Computed values

| formula | symmetry | system | method | surface energy [J/m²] |
|---|---|---|---|---|
| monoclinic CaAlTaO5(20-1) surface | C2/c | - | r2SCAN | 1.18 |
| Y2Zr3Si4 | P21/c | (100) surface | r2SCAN | 1.50 |